Simulation summary

NiAuSi$_{2}$ (Pmn2$_{1}$, #31) by DFT (PBE) => density of states within about 0.2 eV of the Fermi level 0.358 states/eV per atom
Na$_{2}$BaMgP$_{2}$O$_{8}$ (P$\bar{3}$, #147), -2.25% equibiaxial strain in (0001) by DFT (PBE) => calculated smallest direct gap 5.451 eV
ScAlN2 (C2/m) by PET-OMAD-S (machine-learned potential) => volume 11.4 Å³ per atom
ZrSiC$_{2}$ (R3m, #160) by DFT (PBEsol) => calculated smallest direct gap 0.971 eV
InGaN$_{2}$ (P$\bar{4}$m2, #115), under uniaxial strain of +3% in the [001] direction by DFT (LDA) => energy relative to the unstrained cell 4.796 meV/atom, uniaxial stress, positive in tension 4.095 GPa
ScCd$_{3}$Ag$_{4}$ (Im$\bar{3}$m, #229) by DFT (PBE) => volume 19.7 Å³ per atom
GdCuSb (P6$_{3}$/mmc, #194) by PET-OMat-S (machine-learned potential) => volume 22.7 Å³ per atom
GaAlAsP (Pm, #6) by DFT (PBEsol) => hole mass (harmonic mean over directions) 0.216 m_e
PbCaZr$_{2}$O$_{6}$ (I$\bar{4}$2m, #121) by MACE-MPA-0 (machine-learned potential) => volume 14.1 Å³ per atom
Mg5ZnSe6 (R3) by SevenNet-l3i5 (machine-learned potential) => bulk modulus 46 GPa
spinel CdCr2S4 (Fd-3m), +1% biaxial strain in the (001) plane, other dimensions held by DFT (r2SCAN) => magnetic moment 0.86 μB per atom; vs experiment: unstrained CdCr2S4 (spinel, Fd-3m): saturation moment per atom 0.86 μB
SnNCl (P3m1, #156), under uniaxial strain of -2% in the [1$\bar{1}$00] direction by PBE+D3(BJ) => calculated smallest direct gap 0.873 eV
L12 ScGa3 (Pm-3m) by DFT (PBE) => density of states within about 0.2 eV of the Fermi level 0.465 states/eV per atom, mean Fermi velocity 5.940 10⁵ m/s, Drude plasma energy (mean over directions) 6.941 eV, resistivity times mean free path, ρλ (mean over directions) 8.805 10⁻¹⁶ Ω m²
Ba$_{2}$PbWO$_{6}$ (I4/m, #87) by DFT (PBEsol) => electron effective mass 0.66 electron masses
Sc$_{2}$InN$_{3}$ (Immm, #71) by RPBE => calculated smallest direct gap 1.690 eV
Ge$_{7}$Si$_{3}$ (R3m, #160) by PET-OMat-S (machine-learned potential) => bulk modulus 65 GPa
Co$_{3}$Ni$_{3}$GeSi$_{2}$ (Pm, #6), at the lattice parameters of Pd$_{3}$Ni$_{3}$GeSi$_{2}$ by DFT (LDA) => magnetic moment 0.26 μB per atom
Ge$_{3}$Hf$_{3}$N$_{8}$ (R3, #146) by DFT (PBE) => hole mass (harmonic mean over directions) 1.700 m_e
CrSeTe (P3m1, #156) by rev-vdW-DF2 => density of states within about 0.2 eV of the Fermi level 0.525 states/eV per atom, mean Fermi velocity 4.316 10⁵ m/s, spin polarisation near the Fermi level 55.57 %, largest spin moment on one atom 2.581 μB
MgZnO$_{2}$ (P3m1, #156), -0.5% equibiaxial strain in (0001) by HSE06@PBE => calculated band gap 3.30 eV; vs experiment: Mg0.5Zn0.5O (alloy): band gap 4.5 eV (film, metastable solid solution)
Nb$_{4}$BPS$_{2}$ (P$\bar{3}$m1, #164) by DFT (PBE) => volume 15.1 Å³ per atom
InCuO (Cmme, #67) by DFT (PBE) => density of states within about 0.4 eV of the Fermi level 0.142 states/eV per atom
BaPbTi$_{2}$O$_{6}$ (Pmm2, #25) by DFT (PBEsol) => volume 12.5 Å³ per atom
Bi3Sb5 (R3m), -1.5% biaxial strain in the (0001) plane by MACE-MPA-0+D3(BJ) (machine-learned potential) => energy relative to the unstrained cell 2.231 meV/atom, mean in-plane stress, positive in tension -0.750 GPa
MgIn$_{3}$ (Pm$\bar{3}$m, #221) by DFT (PBEsol) => volume 23.8 Å³ per atom
K$_{5}$AgS$_{3}$ (P$\bar{6}$2m, #189), +1.5% equibiaxial strain in (0001) by PBE+D4 (remark: doubtful) => hole mass (harmonic mean over directions) 4.692 m_e
HfTi$_{4}$Nb$_{2}$N$_{7}$ (R3m, #160) by optB88-vdW (remark: doubtful: it includes the strain energy of another functional's geometry) => formation energy -1.81 eV per atom
SrAl$_{2}$ZrO$_{6}$ (P4/mmm, #123), at p = 9 GPa by SevenNet-0 (machine-learned potential) => volume 10.0 Å³ per atom
TaWS$_{4}$, isolated sheet, ε$_{biax}$ = +3% in plane by PW91 => density of states within about 0.2 eV of the Fermi level 0.379 states/eV per atom
Nb$_{2}$O$_{5}$ (C2/m, #12) by HSE03 => calculated band gap 3.75 eV; vs experiment: Nb2O5 (phase not stated): band gap 3.4 eV (n-type)
CoNiCu (C2, #5) by MACE-MPA-0 (machine-learned potential) => formation energy 0.09 eV per atom
InGaAlN3 (Cmc21), +1.5% biaxial strain in the (010) plane by HSE06@PBE => calculated smallest direct gap 2.498 eV